Calculated properties

KCdWNbO₆ in No. 216 by PET-OMat-S (machine-learned potential) => lowest zone-center optical phonon frequency (negative if imaginary) -71.09 cm-1
In3BN4 in Pm by GFN1-xTB (tight binding) => lowest zone-center optical phonon frequency (negative if imaginary) -464.0 cm-1
PdPtS₂ in No. 164 by SevenNet-0 (machine-learned potential) => lowest zone-center optical phonon frequency (negative if imaginary) -80.65 cm-1
In₅AlSb₂As₄ in No. 25 by SevenNet-l3i5 (machine-learned potential) => lowest zone-center optical phonon frequency (negative if imaginary) 33.83 cm-1